ytterbium monotelluride, (001) film, thickness t ≈ 12 Å / DFT-PBEsol (remark: 4f levels left out) / ionization energy 4.77 eV
Pt4SeS7 (P3m1), sheet, 1 layer / PBE+D3(BJ) (remark: doubtful) / ionization energy 6.30 eV
rhombohedral ordered AlP0.5Sb0.5(11-20) surface (#160), 6.2 Å thick layer / DFT-HSE06 / ionization energy 5.49 eV
monoclinic ordered Sn0.5Ge0.5O2(010) surface (#14), 9.9 Å thick layer / PBE0@PBE / ionization energy 9.28 eV